{"formula": "Bi6La3SbAs2", "sg": "C2/m, No. 12", "xc": "DFT (LDA)", "D(E) averaged from about 0.4 eV below to about 0.4 eV above E_F [states/eV per atom]": 0.555}
{"formula": "Sn3Ni2Cu4Sb3", "sg": "R32, No. 155", "case": "+2% biaxial strain in the (11-20) plane", "xc": "DFT-r2SCAN", "D(E) averaged from about 0.4 eV below to about 0.4 eV above E_F [states/eV per atom]": 0.395, "average in-plane normal stress (+ tensile, − compressive) [GPa]": 2.687}
{"formula": "CuLa5", "sg": "P4/mmm, No. 123", "xc": "BEEF-vdW", "D(E) averaged from about 0.4 eV below to about 0.4 eV above E_F [states/eV per atom]": 1.597}
{"formula": "SnGe3Pb8", "sg": "P3m1, No. 156", "xc": "HISS+SOC", "D(E) averaged from about 0.4 eV below to about 0.4 eV above E_F [states/eV per atom]": 0.144}
{"formula": "SnTaS2Se2", "sg": "C2/m, No. 12", "xc": "DFT-HSE06", "D(E) averaged from about 0.4 eV below to about 0.4 eV above E_F [states/eV per atom]": 0.255}
{"formula": "Ta5W", "sg": "Cmmm", "xc": "DFT-r2SCAN", "D(E) averaged from about 0.4 eV below to about 0.4 eV above E_F [states/eV per atom]": 1.063}
{"formula": "AlFe4Ge3", "sg": "Im-3m, No. 229", "xc": "DFT-PBEsol", "D(E) averaged from about 0.4 eV below to about 0.4 eV above E_F [states/eV per atom]": 0.647, "Hill shear modulus [GPa]": 96.90, "E_Hill [GPa]": 251.9, "maximum zone-centre vibrational frequency of the computational cell [cm⁻¹]": 372.1, "alloy formation enthalpy from the Pm-3m parent compounds FeAl and FeGe [meV atom⁻¹]": -41.52, "ν_H": 0.300}
{"formula": "Zn4Au5Ag", "sg": "C2/m, No. 12", "xc": "DFT (LDA)", "D(E) averaged from about 0.4 eV below to about 0.4 eV above E_F [states/eV per atom]": 0.252}
{"formula": "BaPtSn", "sg": "P-6m2", "xc": "LAK", "D(E) averaged from about 0.4 eV below to about 0.4 eV above E_F [states/eV per atom]": 0.806}
{"formula": "NiCo3Cr", "sg": "Cm, No. 8", "xc": "mBEEF", "D(E) averaged from about 0.4 eV below to about 0.4 eV above E_F [states/eV per atom]": 0.965, "spin polarization near the Fermi level [%]": -11.94, "largest single-site spin moment (m_max) [μB]": 2.236}
{"formula": "LaInGaAl2", "sg": "Cmcm", "xc": "HSE12s", "D(E) averaged from about 0.4 eV below to about 0.4 eV above E_F [states/eV per atom]": 0.405, "maximum zone-centre vibrational frequency of the computational cell [cm⁻¹]": 289.5, "alloy formation enthalpy from the I4/mmm parent compounds LaGa2Al2 and LaIn2Al2 [meV atom⁻¹]": 4.907}
{"formula": "B3P2Bi", "sg": "P3m1, No. 156", "xc": "DFT-HSE06", "D(E) averaged from about 0.4 eV below to about 0.4 eV above E_F [states/eV per atom]": 0.055}
{"formula": "InCo2Y2", "sg": "Immm, No. 71", "xc": "WC", "D(E) averaged from about 0.4 eV below to about 0.4 eV above E_F [states/eV per atom]": 0.961, "spin polarization near the Fermi level [%]": -8.37, "largest single-site spin moment (m_max) [μB]": 0.359}
{"formula": "Ru4NiPt3P4", "sg": "P-43m", "xc": "DFT-r2SCAN", "remark": "doubtful", "D(E) averaged from about 0.4 eV below to about 0.4 eV above E_F [states/eV per atom]": 0.485}
{"formula": "MnHg5Se2Te4", "sg": "P3m1, No. 156", "xc": "DFT-r2SCAN", "remark": "not the ground state", "D(E) averaged from about 0.4 eV below to about 0.4 eV above E_F [states/eV per atom]": 0.060, "spin polarization near the Fermi level [%]": 35.59, "largest single-site spin moment (m_max) [μB]": 4.548}
{"formula": "Ga3Mg5Sr2", "sg": "Amm2, No. 38", "xc": "DFT-HSE06", "D(E) averaged from about 0.4 eV below to about 0.4 eV above E_F [states/eV per atom]": 0.429, "Hill shear modulus [GPa]": 20.48, "E_Hill [GPa]": 51.83, "maximum zone-centre vibrational frequency of the computational cell [cm⁻¹]": 264.8, "ν_H": 0.266, "longitudinal sound speed in the polycrystalline material [km/s]": 4.438}
{"formula": "inverse perovskite InLa3N", "xc": "DFT-PBEsol", "D(E) averaged from about 0.4 eV below to about 0.4 eV above E_F [states/eV per atom]": 0.579, "maximum zone-centre vibrational frequency of the computational cell [cm⁻¹]": 341.8}
{"formula": "ScLaSb", "sg": "P4/nmm, No. 129", "xc": "DFT (LDA)", "D(E) averaged from about 0.4 eV below to about 0.4 eV above E_F [states/eV per atom]": 1.254}
{"formula": "Fe6BGe2", "sg": "P-62m", "xc": "DFT-r2SCAN", "D(E) averaged from about 0.4 eV below to about 0.4 eV above E_F [states/eV per atom]": 0.450, "spin polarization near the Fermi level [%]": -63.09, "largest single-site spin moment (m_max) [μB]": 2.557}
{"formula": "Fe10SiGe", "sg": "C2/m, No. 12", "xc": "DFT-HSE06", "D(E) averaged from about 0.4 eV below to about 0.4 eV above E_F [states/eV per atom]": 0.246, "spin polarization near the Fermi level [%]": -5.70, "largest single-site spin moment (m_max) [μB]": 3.075}
{"formula": "PtRhTi2", "sg": "P4/mmm, No. 123", "xc": "DFT-HSE06", "D(E) averaged from about 0.4 eV below to about 0.4 eV above E_F [states/eV per atom]": 0.781}
{"formula": "GaHfSb", "sg": "P4/nmm, No. 129", "xc": "OFR2", "D(E) averaged from about 0.4 eV below to about 0.4 eV above E_F [states/eV per atom]": 0.698}
{"formula": "PdTeSe", "sg": "P21/c, No. 14", "case": "+1.6% uniaxial strain along [010], other dimensions held", "xc": "DFT-r2SCAN", "D(E) averaged from about 0.4 eV below to about 0.4 eV above E_F [states/eV per atom]": 0.510}
{"formula": "ZrTiVO", "sg": "Immm", "xc": "rMS-RPBEl", "D(E) averaged from about 0.4 eV below to about 0.4 eV above E_F [states/eV per atom]": 0.760}